Simulation summary

According to rev-vdW-DF2//r²SCAN+rVV10, the reaction N(surface) + 3 HF(g) → 3 F(surface) + NH3(g) on rearranged form of bare β-Si3N4(0001), after replacing 4.0 N per nm² by 3 F each (1.50 nm² cell) (remark: not checked against measurements; a rebuilt layer, which a real surface needn't reach; its edge-sharing tetrahedra may be unusually reactive) has an avg. reaction energy, zero to current coverage of -6.07 eV and a mean differential reaction energy over the coverage step from 2.7 per nm² to this coverage of -4.45 eV. According to ωB97M-V//r²SCAN+rVV10 with a CCSD(T) cluster correction, the reaction O-H* + AlCl3 → O-AlCl2* + HCl on methylated amorphous SiO2 with 2.8 × 10¹⁴ Si-CH3/cm² and 1.4 × 10¹⁴ OH/cm² (SiOCH model) (surface cell area 1.45 nm²) (remark: r2SCAN+rVV10 missed its lab check on barriers; a lower path may exist; one patch of a glass that a learned potential made; the slab may have a lower form) has a transition-state energy relative to the separated reactants of -0.59 eV. According to r²SCAN+rVV10, bis(cyclopentadienyl)dihydridomolybdenum adsorbed on amorphous Al2O3 surface with an OH density of 7.2 nm⁻² (surface cell area 1.11 nm²) (remark: one patch of a glass that a learned potential made; the slab has a lower form) has a difference in cell dipole moment, after minus before adsorption (positive if its positive end points outward) of 0.59 e Å, a ZPE correction to the adsorption energy of 0.03 eV and an entropy of adsorption in the harmonic approximation at 250 °C and 1 bar of -180 J/(mol K). According to r²SCAN-D4//ωB97X-D3(BJ), the gas-phase abstraction Co(tmeda)Cl2 + H → Co(CH3N(CH3)CH2CHN(CH3)CH3)Cl2 + H2 (tmeda: tetramethylethylenediamine) (remark: the same calculation in ωB97M-V missed its lab check on transition metals' reaction enthalpies; spin-contaminated) has a reaction enthalpy ΔH_r (298 K) of -77.1 kJ mol⁻¹. According to r²SCAN-D4//ωB97X-D3(BJ), gaseous TiI (name: titanium monoiodide) (remark: not checked against measurements; probably a little low, as the bonds to iodine come out too short) has an EA_v of 0.94 eV and an anion VDE of 1.06 eV. At the PBEsol on HSE06 geometries level, F_i-Si_Ga in InGaZnO4 (space group No. 10) (Ga and Zn ordered in rows, charge +1, spin 1/2, about C1 symmetry, nucleus: Ga with 5 O at 1.87 to 2.13 Å, 3.58 Å from the atom with the most spin) (remark: a lower, rearranged state exists; the isotropic part lacks core polarization) shows an isotropic hyperfine parameter a(⁶⁹Ga) of -22.5 MHz and a dipolar hyperfine coupling T(⁶⁹Ga) (A∥ = A_iso + 2T) of 3.41 MHz. At the transition-state theory on r²SCAN+rVV10 level, the reaction Hf(OiPr)4 → Hf(OiPr)3* + OiPr* (Hf(OiPr)4 = tetraisopropoxohafnium) at a full inhibitor layer of butanethiol (bound by BuSH → C4H9* + S* + ½ H2; 2.7 per nm²), less one molecule per cell, on bare W(110) surface (10 Pa gas pressure, 1.48 nm² cell) (remark: not checked against measurements; a higher saddle may lie on the way; an unconfirmed saddle; the inhibitors move aside, over an unknown barrier; with estimated vibrations) shows a log10 of the prefactor of the reaction from the adsorbed state in s⁻¹ at 250 °C of 13.1 and a log k (base 10, k in s⁻¹) for the surface reaction from the adsorbed state at 250 °C of 4.3. According to r²SCAN+rVV10, a bilayer of α-In2Se3-type In2S3 (fourfold side down) on α-In2Se3-type In2S3 (fourfold side up) in AcBbA BcCaB stacking (sites lettered from the bottom, anions in capitals, in an applied vertical field D/ε0, positive upward, atoms held fixed, steps are vacuum above minus below, without the applied field's own drop) (remark: not checked against measurements) has a potential step ΔV under a vertical field of 2 V/nm of 3094.6 mV. According to HSE06 ΔSCF on r²SCAN+rVV10 geometries, a Cl atom (in Cl4Si2; bonded to Si; one of 2 alike) of reacted Si2Cl6 (split into Cl4Si2 (on Hf and O) and 2 × Cl (on Hf)) on bare monoclinic-phase HfO2 (-111) substrate (surface coverage 0.76 nm⁻²) (remark: not checked against measurements; other products may be lower) has a Cl 2p3/2 core-level shift with respect to Si-bound Cl in gaseous Si2Cl6 of -0.88 eV. At the DD-PBE0 level, Cl on O's site in amorphous In-Ga-Zn oxide (In:Ga:Zn = 1:1:2) (remark: a learned potential made the glass; not checked against measurements; some of its traps are shallow in r2SCAN, and may ionise in a larger cell) shows a σ[ε(+1/-1)], site-to-site of 0.46 eV. According to RPBE//r²SCAN+rVV10, the etch step *NbBr3 + *Br → NbBr4(g) (the Nb is an adatom, and takes Br from the terrace) on Nb(110) with 3.3 Br per nm² on its terrace (1.23 nm² cell) (remark: not checked against measurements) has a reaction energy to the adsorbed product in its lowest form found of 0.08 eV. According to RPBE//rev-vdW-DF2, RuCp2 adsorbed on Ru(0001) precovered with 1.9 (Cp) per nm² (supercell area of 1.59 nm²) (remark: the same calculation in rev-vdW-DF2 missed its lab check on clean surfaces; it binds differently on the clean surface) has a change in adsorption energy relative to the clean surface (positive = weaker binding) of -0.15 eV.